In2PAs (No. 115) (-2% biaxial strain in the (100) plane) was studied in LDA, where its lowest optical phonon at the zone centre (negative if imaginary) equals 52.84 cm⁻¹.
InGaAsBi (No. 25) (-1.2% biaxial strain in the (100) plane) was studied in LDA (remark: doubtful), where its density of states within about 0.2 eV of the Fermi level equals 0.090 states/eV per atom.